First-principles data

Crystal & Space group & Case & Method & Remark & Electron band mass [m_e] \\
\hline
monoclinic Sc3InSi4O14 & C2, no. 5 & - & PBEsol & - & 0.65 \\
monoclinic BiSbTe3 & Cm, no. 8 & sheet, 1 layer & PBE+D3(BJ) & - & 0.10 \\
monoclinic In2GaAl2P5 & Cm, no. 8 & - & WC & - & 0.33 \\
HfGeSn2O8 & I-4m2 & - & LDA & - & 0.15 \\
monoclinic HZO & C2/m, no. 12 & sheet, 1 layer & GLLB-SC & doubtful & 1.62 \\
orthorhombic Sn4Si3GeO16 & Imm2, no. 44 & - & r2SCAN+rVV10 & - & 0.29 \\
rock-salt sodium bromide & Fm-3m, no. 225 & - & PBE & - & 0.32 \\
tetragonal Al4NAs3 & I-42m, no. 121 & - & r²SCAN & - & 0.20 \\